Simulation summary

Compound & Symmetry & System & Method & Remark & Specific surface energy [J/m²] \\
\hline
AgCuAs₂S₂(100) surface & Pmn2₁ & film thickness 5.8 Å & r²SCAN & doubtful: it includes the strain energy of another functional's geometry & 0.35 \\
NiAs-type CrTe & P63/mmc & (10-10) surface, 3.5 Å film & GGA-PBEsol & - & 0.55 \\
Li & Fm$\bar{3}$m & (110) slab, 9.2 Å thin film & LDA & - & 0.59 \\
RuCuAl4 & P4/nmm & (100) surface, 4.1 Å film & WC & doubtful: it includes the strain energy of another functional's geometry & 1.57 \\
NbWSi$_4$ & C2/m & (100) slab, 4.0 Å thin film & GGA-PBE & - & 2.09 \\
FeB-type TiSi & Pnma & (010) surface, 3.6 Å film & GGA-PBE & - & 1.94 \\
Al$_5$PAs$_4$ & R3m & (11$\bar{2}$0) slab, 8.0 Å thin film & r²SCAN & doubtful: it includes the strain energy of another functional's geometry & 0.87 \\
LiSi$_2$N$_3$ & Cmc2$_1$ & (110) slab, 9.2 Å thin film & GGA-PBE & - & 1.63 \\
NiSi$_2$ & Fm$\bar{3}$m & (110) slab, 3.8 Å thin film & GGA-PBE & - & 1.20 \\
InAlAsSb & R3m & (11-20) surface, 6.4 Å film & GGA-PBEsol & - & 0.52 \\
CdZn4Se3Te2 & R3m & (11-20) surface, 4.2 Å film & optB88-vdW & doubtful: it includes the strain energy of another functional's geometry & 0.37 \\
Ga$_3$PBi$_2$ & Imm2 & (100) slab, 6.4 Å thin film & PET-OMAD-S (machine-learned potential) & - & 0.43 \\